Calculations on Be2IrZnO6 (space group R-3, rhombohedral) with DFT-r2SCAN yield a density of 6.515 g/cm³, a mean distance to the nearest neighbour of 1.644 Å, a lattice constant a of 4.834 Å, a lattice constant c of 14.04 Å and a mean distance from the Be site to its 6 nearest neighbours of 2.182 Å.
Calculations on thortveitite-type Mn2As2O7 (collinear AFM, moments changing sign from one (001) plane to the next) with DFT-r2SCAN yield a density of 4.429 g/cm³ and a mean distance to the nearest neighbour of 1.770 Å.
With DFT-HSE06, we obtain for LiTiRhPb (space group F-43m, cubic) a density of 9.590 g/cm³, a mean distance to the nearest neighbour of 2.738 Å, a lattice constant a of 6.323 Å and a mean distance from the Ti site to its 8 nearest neighbours of 2.738 Å.
Calculations on La2InSi2 (space group C2/m) with DFT-PBEsol yield a density of 6.014 g/cm³, a mean distance to the nearest neighbour of 2.739 Å, a lattice constant a of 11.38 Å, a lattice constant b of 4.455 Å, a lattice constant c of 11.10 Å and a β of the conventional cell of 118.3 °.